InGa2Al5As8 [Cm], Tl_Al (site 1 of 5), site fraction 1/10
functional: HSE06
remark: doubtful: it includes the strain energy of another functional's geometry
energy of substitution: 1.5 eV